Calculated properties

crystal  symmetry  system  theory  local magnetic moment on the solute atom [μB]  defect-induced magnetic moment change ΔM [μB]
alpha-cobalt  -  vacancy adjacent to substitutional vanadium, ground-state configuration along the migration path  RPBE  -1.4  -5.9
Ni  Fm-3m  S on Ni's site  RPBE  0.0  -1.6